HSE06 hybrid DFT predicts that a vacancy on the zinc sublattice adjacent to sulfur at the oxygen position in wurtzite ZnO (No. 186) (charge -1, spin 1/2, about Cs symmetry, nucleus: Zn with 3 O at 1.94 to 1.96 Å and 1 S at 2.31 Å, 2.31 Å from the atom with the most spin) (remark: this charge is never the stable one) has a zinc-67 nuclear quadrupole coupling constant (NQCC) of 14.5 MHz, a quadrupolar asymmetry parameter ηQ of 0.57, a net spin within the atom's Voronoi cell of 0.022 electrons, a s contribution to the site's PAW-sphere spin magnetisation of -0.001 electrons, a spin-up minus spin-down p occupation in the atom's PAW sphere of 0.003 electrons and a d-orbital spin population in the atom's PAW sphere of 0.011 electrons. r2SCAN on HSE06 geometries predicts that zinc at the gallium position adjacent to fluorine at the oxygen position in beta-Ga2O3 (charge +1, spin 1/2, on the Ga site with 4 O at a mean 1.84 Å and the O site with 3 Ga at a mean 1.91 Å, about C1 symmetry, nucleus: Zn with 3 O at 1.86 to 1.96 Å and 1 F at 2.02 Å, part of the defect, 1.96 Å from the atom with the most spin) (remark: the sign means little, as η is near 1) has a zinc-67 nuclear quadrupole coupling constant (NQCC) of 31.3 MHz. HSE06 hybrid DFT predicts that a vacancy on the gallium sublattice adjacent to zinc at the gallium position in wurtzite GaN (No. 186) (charge -1, spin 3/2, about C1 symmetry, nucleus: Zn with 4 N at 1.97 to 2.04 Å, part of the defect, 1.97 Å from the atom with the most spin) has a zinc-67 nuclear quadrupole coupling constant (NQCC) of 9.64 MHz, a quadrupolar asymmetry parameter ηQ of 0.13, a net spin within the atom's Voronoi cell of 0.009 electrons, a s contribution to the site's PAW-sphere spin magnetisation of -0.005 electrons, a spin-up minus spin-down p occupation in the atom's PAW sphere of -0.005 electrons and a d-orbital spin population in the atom's PAW sphere of 0.019 electrons. HSE06 hybrid DFT gives zinc at the aluminum position adjacent to fluorine at the oxygen position in alpha-Al2O3 (charge +1, spin 1/2, about C1 symmetry, nucleus: Zn with 4 O at 1.88 to 2.17 Å, part of the defect, 2.4 Å from the atom with the most spin) a zinc-67 nuclear quadrupole coupling constant (NQCC) of 37.3 MHz, a quadrupolar asymmetry parameter ηQ of 0.21, a net spin within the atom's Voronoi cell of 0.022 electrons, a s contribution to the site's PAW-sphere spin magnetisation of -0.005 electrons, a spin-up minus spin-down p occupation in the atom's PAW sphere of -0.006 electrons and a d-orbital spin population in the atom's PAW sphere of 0.033 electrons.